Task: estimate the r2SCAN+rVV10 result for the reaction Al-O + H2O → Al-OH + H-O of one molecule with one Al-O bond in LaAlO₃ glass (at one 1.78 Å bond picked as typical, with the attacked Al bonded to 4 O, and the leaving O to 2 Al and 1 La at angles of 114° and 122° to the bond, in the product) (remark: a learned potential made the glass; other bonds change too).
Answer: Bader charge on the attacked Al atom 2.48 e, Bader charge on the leaving O atom -1.46 e, net Bader charge on the reacting molecule's O -1.45 e and net atomic charge of the transferred H from Bader analysis 0.61 e